Calculated properties

1. AlCoIrSc [F4̄3m]: DFT-LDA computed energy gap 0.0 eV
2. AlBa₂NbO₆ [Fm3̄m], uniaxial strain ∥ [111]: +1%: M06-SX computed direct gap Eg,dir 5.031 eV
3. In₄S₃Sn [I4/mmm]: PET-MAD-S 1.6 (machine-learned potential) lowest optical phonon frequency at Γ (imaginary shown as negative) -56.09 cm⁻¹
4. As₂CdCuP₂Sr₄ [Pm]: DFT-LDA atomic volume 26 Å3/atom
5. MnZnSe2 [R-3m]: r²SCAN (remark: not the ground state) lowest optical phonon frequency at Γ (imaginary shown as negative) 41.36 cm⁻¹
6. Cu₂LaNi₃ [P6/mmm], -1.2% equibiaxial strain in (0001): HSE (remark: without LO-TO splitting) maximum zone-center phonon frequency (no LO-TO splitting) 285 cm⁻¹
7. 2H-S₂W [P6₃/mmc], (0001) in-plane biaxial strain of +1.5%, no out-of-plane cell relaxation: DFT-LDA energy relative to the unstrained structure 7.480 meV/atom, average in-plane normal stress (+ tensile, − compressive) 4.516 GPa
8. H₂PdSr [R3̄m]: vdW-DF-cx atomic volume 17 Å3/atom
9. BaLa₂Mg₃ [P4/mmm]: GGA-PBEsol electrical resistivity at 300 K 76 μΩ cm
10. SiTi₂Zn [P4/mmm]: HSE lowest optical phonon frequency at Γ (imaginary shown as negative) 132.2 cm⁻¹
11. As₂BeK₂Rb₂ [R3̄m]: LDA+SOC ΔEf -0.4 eV per atom
12. ordered PbS₀.₇₅Se₀.₂₅ [R3m]: DFT-LDA (remark: doubtful: it includes the strain energy of another functional's geometry) ΔEf -0.5 eV per atom
13. CdIn₂Sr₃ [P4/mmm]: r2SCAN+D4 ΔEf -0.5 eV per atom
14. ordered Cd₀.₆Hg₀.₄Se [R3m], -1% equibiaxial strain in (101̄0): r²SCAN computed energy gap 0.2 eV
15. Ca6PtAg [Amm2], +2.25% uniaxial strain along [010], other dimensions held: r²SCAN (remark: without LO-TO splitting) maximum zone-center phonon frequency (no LO-TO splitting) 194 cm⁻¹
16. As₃Ga₃InSb [P3m1]: HSE lowest optical phonon frequency at Γ (imaginary shown as negative) 41.49 cm⁻¹